DFT results

[GGA-PBEsol] TaP [I41md], +1.6% uniaxial strain along [110]: atomic volume = 15.6 Å3/atom
[GGA-PBEsol] Co6PtIrSi4 [Pm], -1% biaxial strain in the (001) plane: first-shell Ir bond distance (max.) = 2.713 Å, (001) out-of-plane strain = 1.121 %
[optPBE-vdW] ZrTi2Se5Te [P3m1]: calculated band gap Eg = 0.00 eV
[HSE06 hybrid DFT] In2AlSc3F14 [Imm2]: calculated band gap Eg = 4.62 eV